Calculated properties

Sr3GeO5 (space group P4/ncc), N on O's site, site 16g at 0.16 0.58 0.4; HSE06; donor level (+/0) above E$_{v}$ 0.47 eV; donor level (+/0) below E$_{c}$ 4.15 eV; acceptor level (0/-) above E$_{v}$ 1.42 eV; acceptor level (0/-) below E$_{c}$ 3.21 eV
monoclinic KGeH$_{3}$ (space group P2$_{1}$/m), Ga on the Ge site; HSE06; transition level (+/-) above E$_{v}$ 2.07 eV; transition level (+/-) below E$_{c}$ 1.04 eV
orthorhombic IrS$_{2}$ (space group Pnma), Cl on the S site, site 4c at 0.49 0.25 0.72, in the growth that favours it most; r²SCAN with HSE06 band edges (remark: further charges may be stable); formation energy (charge +1, Fermi level at VBM) 0.28 eV; formation energy (charge 0, Fermi level at VBM) 1.36 eV
2H-MoS2 (space group P63/mmc), interstitial Cu; r²SCAN+rVV10 with HSE06 band edges; donor level (+/0) above E$_{v}$ 1.38 eV; donor level (+/0) below E$_{c}$ 0.09 eV
hexagonal Os$_{2}$Er(10$\bar{1}$1) surface (space group P6$_{3}$/mmc), top layer a half-occupied layer of Os, then ErOs; r2SCAN; outward displacement of the outermost Os atoms relative to the slab centre -0.33 Å
Mg2B24C (space group P-4n2), (110) surface, ending in half a plane of B over Mg, from the bulk band edges; r2SCAN; E$_{vac}$ − E$_{CBM}$ 1.78 eV
trigonal Mg$_{2}$SrAs$_{2}$ (space group P$\bar{3}$m1), Dy on the Sr site, in the growth that favours it most; r²SCAN+rVV10 with HSE06 band edges (remark: further charges may be stable); formation energy (charge +1, Fermi level at VBM) -0.91 eV; formation energy (charge 0, Fermi level at VBM) 0.91 eV
chalcopyrite MgGeP$_{2}$, interstitial H; DD-RSH-CAM; transition level (+/-) above E$_{v}$ 1.66 eV; transition level (+/-) below E$_{c}$ 0.57 eV